## ZrTi2O6 (#1)
r2SCAN meta-GGA results
electronic part of the relative permittivity (εel): 5.91
ionic contribution to the dielectric constant: 48.0
refractive index (RI): 2.43
birefringence: 0.195
normal-incidence reflectance below the band gap: 0.174
clamped-ion polarisability: 14.5 Å³ per formula unit

## CrPSeS3 (#12)
HSE06 hybrid DFT results
electronic part of the relative permittivity (εel): 6.52
refractive index (RI): 2.55
birefringence: 0.659
normal-incidence reflectance below the band gap: 0.191
clamped-ion polarisability: 19.4 Å³ per formula unit

## Mg2In2S5 (#164)
r2SCAN and r2SCAN+rVV10 results
electronic part of the relative permittivity (εel): 5.26
ionic contribution to the dielectric constant: 5.80
refractive index (RI): 2.29
birefringence: 0.044
normal-incidence reflectance below the band gap: 0.154
clamped-ion polarisability: 28.0 Å³ per formula unit

## GaNbF6 (#149)
HSE06 hybrid DFT results
electronic part of the relative permittivity (εel): 2.42
refractive index (RI): 1.56
birefringence: 0.058
normal-incidence reflectance below the band gap: 0.047
clamped-ion polarisability: 10.8 Å³ per formula unit

## SbAsSe3 (#62)
r2SCAN and r2SCAN+rVV10 results
electronic part of the relative permittivity (εel): 18.0
ionic contribution to the dielectric constant: 70.3
refractive index (RI): 4.24
birefringence: 1.061
normal-incidence reflectance below the band gap: 0.383
clamped-ion polarisability: 26.2 Å³ per formula unit

## half-Heusler ZrNiGe (#216)
r2SCAN meta-GGA results
electronic part of the relative permittivity (εel): 18.4
ionic contribution to the dielectric constant: 4.93
refractive index (RI): 4.29
birefringence: 0.000
normal-incidence reflectance below the band gap: 0.387
clamped-ion polarisability: 10.2 Å³ per formula unit

## NiPd(BO3)2 (#148)
r2SCAN+U and HSE06 results
electronic part of the relative permittivity (εel): 5.50
ionic contribution to the dielectric constant: 3.00
refractive index (RI): 2.34
birefringence: 0.306
normal-incidence reflectance below the band gap: 0.162
clamped-ion polarisability: 12.9 Å³ per formula unit

## MgFeGaO4 (#74)
r2SCAN+U and HSE06 results
electronic part of the relative permittivity (εel): 3.79
ionic contribution to the dielectric constant: 7.78
refractive index (RI): 1.95
birefringence: 0.088
normal-incidence reflectance below the band gap: 0.103
clamped-ion polarisability: 8.55 Å³ per formula unit